Computed values

According to transition-state theory on HSE06-D3(BJ)//r²SCAN+rVV10, the reaction O-H* + Ru(EtCp)2 → O-Ru(EtCp)* + EtCpH (Ru(EtCp)2 = bis(ethylcyclopentadienyl)ruthenium) at a full inhibitor layer of 1,3-dimethylimidazol-2-ylidene (bound by IMe + H* → C5H9N2*; 0.7 per nm²) on methylated amorphous SiO2 (a model of SiOCH), with 2.8 Si-CH3 and 1.4 OH per nm² (1.45 nm² cell, gas at 10 Pa) (remark: not checked against measurements; one patch of a glass that a learned potential made; the slab may have a lower form; with estimated vibrations) has an E_a(from adsorbed state, 250 °C) in the Arrhenius rate law of 2.44 eV, a log10 of the rate constant from the adsorbed state in s⁻¹ at 250 °C of -10.3, a log10 of the reverse rate constant in s⁻¹ at 250 °C of 6.9, an E_a for desorption of the gaseous product (Arrhenius, 250 °C) of 1.27 eV, a log10 k_des (k_des in s⁻¹) for the gaseous product at 250 °C of 7.0 and a log10 of the reactive uptake coefficient at 250 °C of -20.4.